1. Sc<sub>5</sub>ZrN<sub>6</sub> [C2/m]: GGA-PBEsol E<sub>form</sub> -2.09 eV atom⁻¹
2. Zr2TiGeO8 [P2], Pd substituting for Ge, 1 in 4: HSE lattice parameter along the a axis 5.468 Å, b-axis lattice constant 5.488 Å, lattice parameter c 5.701 Å, average distance from the dopant site to its 6 nearest neighbors 1.987 Å, volume change per atom 0.620 %
3. Ca<sub>8</sub>Bi<sub>5</sub>S [I-4], In<sub>Bi</sub> (site 1 of 2), site fraction 1/10: optB88-vdW (remark: doubtful: it includes the strain energy of another functional's geometry) ΔE<sub>sub</sub> 1.45 eV
4. Mg2Cd5ZnS8 [Cm], neutral S vacancy (site 6 of 8), 32-atom cell: HISS+SOC theoretical largest eigenvalue gap in the neighborhood of the Fermi level 2.642 eV, theoretical highest occupied to lowest unoccupied eigenvalue gap 2.642 eV
5. SnGe<sub>15</sub> [R3m], neutral V<sub>Ge</sub> (site 5 of 15), 48-atom supercell, Sn-rich conditions: GGA-PBEsol (remark: doubtful) energy of formation 2.09 eV
6. Hf<sub>2</sub>Se<sub>3</sub>Te [P3m1]: r²SCAN density of states N(E) averaged over approximately E<sub>F</sub> ± 0.4 eV 0.165 states/eV per atom
7. SnGe<sub>4</sub>S<sub>3</sub>Te<sub>2</sub> [I4mm]: GGA-PBEsol cell volume per atom 23.5 A^3/atom
8. disilicon dinitride oxide [Cmc2<sub>1</sub>], Ru<sub>Si</sub>, 6.25% Ru doping: GW (G₀W₀@r2SCAN) theoretical largest eigenvalue gap in the neighborhood of the Fermi level 3.278 eV, theoretical highest occupied to lowest unoccupied eigenvalue gap 3.278 eV
9. Al<sub>5</sub>As<sub>3</sub>Sb<sub>2</sub> [Cm], (010) face, slab thickness = 4.2 Å: HSE valence band maximum below the vacuum level 5.83 eV
10. Ca2GaAl [Cmcm], Pb substituting for Ga, 1 in 8: r2SCAN+SOC ΔE<sub>sub</sub> -0.04 eV
11. wolframite-type gallium tantalate [P2/c], (010) face, slab thickness = 16.7 Å: HSE valence band maximum below the vacuum level 8.66 eV
12. Mg<sub>2</sub>Pt<sub>6</sub>B [Fm-3m], neutral V<sub>B</sub>, 36 atoms per supercell: HSE density of states N(E) averaged over approximately E<sub>F</sub> ± 0.4 eV 0.507 states/eV per atom
13. scandium antimonide [P6<sub>3</sub>/mmc]: OFR2 density of states N(E) averaged over approximately E<sub>F</sub> ± 0.2 eV 0.182 states/eV per atom
14. Cu<sub>2</sub>SnGeO<sub>6</sub> [Pmm2]: PBEsol+SOC (remark: doubtful: it includes the strain energy of another functional's geometry) CuGeO<sub>3</sub>–CuSnO<sub>3</sub> mixing energy (Pmma endmembers as reference) 45.32 meV/atom
15. Rb<sub>2</sub>TeO<sub>2</sub>F<sub>4</sub> [C2/m], (110) face, slab thickness = 20.7 Å: HSE specific surface energy 0.16 J m⁻²
16. Sn<sub>3</sub>Ge<sub>2</sub>Si [Cm], (010) face, 8.6 Å thick hydrogen-passivated film: HSE theoretical lowest direct bandgap 1.936 eV